Computed values

compound	system	functional	outward z-displacement of W at time 159.03 fs [Å]	outward z-displacement of W at time 207.03 fs [Å]	outward z-displacement of W at time 261.03 fs [Å]
clean (110)-oriented tungsten surface	recoil ejection of W from the surface, outward impulse perpendicular to the surface on the uppermost W atom with 10 W–W bonds to the slab, recoil energy 11.18 eV, 0 K cell of area 0.85 nm², single simulation	r2SCAN molecular dynamics	3.51	4.03	4.54